DFT results

## Cs₄BiSbO₅ [Cm]
SCAN+rVV10 results
remark: doubtful: it includes the strain energy of another functional's geometry
energy of mixing ΔE_mix (reference states: Cs₄Sb₂O₅ and Cs₄Bi₂O₅, both in space group Cm): -3.223 meV per atom